Calculations on interstitial F in Pt5Ge in C2/m with LDA yield a total magnetic moment of the cell with one extra F atom relative to the pristine cell of 0.00 μ_B.